Calculated properties

Task: estimate the r2SCAN result for tetragonal Hg2CdI6 in I-42m.
Answer: E_f -0.47 eV per atom

Task: estimate the PBE result for hexagonal Sc3Mg in P6_3/mmc.
Answer: E_f 0.01 eV per atom

Q: What does r2SCAN+U give for orthorhombic Ce3U2O10 in Immm?
A: The E_f is -3.76 eV per atom.

Q: What does HSE06 give for triclinic Cu2SnBr2Cl4 in P1?
A: The E_f is -0.77 eV per atom.

Q: What does r2SCAN give for ScFeCo in Imma?
A: The E_f is -0.27 eV per atom.

Q: What does r2SCAN give for monoclinic Cu2HfTe3 in C2/m?
A: The E_f is -0.56 eV per atom.

Q: What does r2SCAN give for tetragonal Ru5B2P in I4/mcm?
A: The E_f is -0.21 eV per atom.

Q: What does PBE give for tetragonal CeTc2P2 in I4/mmm?
A: The E_f is -0.93 eV per atom.

Q: What does r2SCAN give for WTe2 in Pnma?
A: The E_f is -0.12 eV per atom.
As measured, WTe2 (Pmn21) has a formation enthalpy of -0.131 eV/atom (single crystal, 298.15 K, fluorine combustion calorimetry).

Task: estimate the r2SCAN+rVV10 result for AgMn3Se4 in I-42m.
Answer: E_f -0.66 eV per atom

Task: estimate the HSE06 result for Ba3Fe2O7 in Cmcm.
Answer: E_f -2.12 eV per atom

Task: estimate the r2SCAN result for tetragonal Mn2Co4BeZn in P4/mmm.
Answer: E_f 0.00 eV per atom

Q: What does PBE give for BaPBr in Cmcm?
A: The E_f is -1.41 eV per atom.

Task: estimate the r2SCAN+rVV10 result for LiAuSe in Cmme.
Answer: E_f -0.68 eV per atom

Task: estimate the r2SCAN result for inverse perovskite Ba3SiO.
Answer: E_f -1.40 eV per atom

Task: estimate the r2SCAN+U result for monoclinic Cs2TlNiO4 in C2/m.
Answer: E_f -1.14 eV per atom

Q: What does r2SCAN+D4 give for N3SO2F in Cc?
A: The E_f is -0.49 eV per atom.

Q: What does PBE give for tetragonal Ba3SnN in P4/mmm?
A: The E_f is -0.52 eV per atom.

Task: estimate the r2SCAN result for rhombohedral CuCr(SO4)3 in R-3.
Answer: E_f -1.43 eV per atom

Q: What does r2SCAN give for rhombohedral KNaGeB3 in R-3m?
A: The E_f is -0.09 eV per atom.

Q: What does r2SCAN+D4 give for (SBr2)(POBr2Cl) in P21/m?
A: The E_f is -0.56 eV per atom.

Task: estimate the r2SCAN+D4 result for hexagonal GaN2Cl3 in P6_3mc.
Answer: E_f -0.86 eV per atom

Q: What does r2SCAN give for tetragonal Li2ZnO2 in I4/mmm (ISPIN = 1)?
A: The E_f is -1.66 eV per atom.

Q: What does r2SCAN+U give for VReBr6 in P31m?
A: The E_f is -0.76 eV per atom.

Q: What does r2SCAN+U give for BiFeO3 in I213?
A: The E_f is -1.25 eV per atom.

Q: What does r2SCAN give for triclinic Ga6P7H3 in P1?
A: The E_f is -0.36 eV per atom.

Q: What does r2SCAN give for triclinic Cs2Pa(O2)F5 in P1?
A: The E_f is -3.20 eV per atom.

Q: What does r2SCAN give for BaSrCaZn3 in Amm2?
A: The E_f is -0.19 eV per atom.

Q: What does PBE give for tetragonal CsNbN2 in I-42d?
A: The E_f is -0.81 eV per atom.

Task: estimate the r2SCAN result for tetragonal Hf2Os2CuAl2 in I4mm.
Answer: E_f -0.47 eV per atom

Q: What does r2SCAN give for orthorhombic HgPt3O4 in Cmmm?
A: The E_f is -0.45 eV per atom.

Q: What does r2SCAN give for hexagonal CaNi2Si in P6_3/mmc?
A: The E_f is -0.55 eV per atom.